GGA-PBEsol run on TaC [Fm-3m], random distribution of N on the C sublattice, 24% of C sites, equivalent to 12.0 per 100 total lattice sites finished: typical nearest-neighbour N–N separation = 3.08 angstrom, typical d_NN(N→C) = 3.10 angstrom, typical d_NN(N→Ta) = 2.22 angstrom, typical nearest-neighbour C–C separation = 3.12 angstrom, typical d_NN(C→Ta) = 2.17 angstrom, typical nearest-neighbour Ta–Ta separation = 3.06 angstrom
GGA-PBEsol run on TaN [P-6m2], randomly placed N vacancies, 5.9 per 100 lattice sites, or 12% of the N sites finished: typical nearest-neighbour N–N separation = 2.87 angstrom, typical d_NN(N→Ta) = 2.20 angstrom, typical nearest-neighbour Ta–Ta separation = 2.87 angstrom